At the transition-state theory on HSE06-D3(BJ)//r²SCAN+rVV10 level, the reaction O-H* + MoOCl4 → O-MoOCl3* + HCl at a full inhibitor layer of acetic acid (bound by AcOH + OH* → C2H3O2* + H2O; 3.4 per nm²), less one molecule per cell, on amorphous SiO2 film surface with an areal OH density of 4.1/nm² (1.45 nm² surface unit cell, gas-phase pressure of 10 Pa) (remark: not checked against measurements; one patch of a glass that a learned potential made; the slab has a lower form; with estimated vibrations) shows a log10 of the site-normalized net reaction rate in s⁻¹ at 250 °C, with competing channels neglected of -1.7, a log10 of the site-normalized net reaction rate in s⁻¹ at 400 °C, with competing channels neglected of -1.4 and a log10 of the site-normalized net reaction rate in s⁻¹ at 550 °C, with competing channels neglected of -1.2.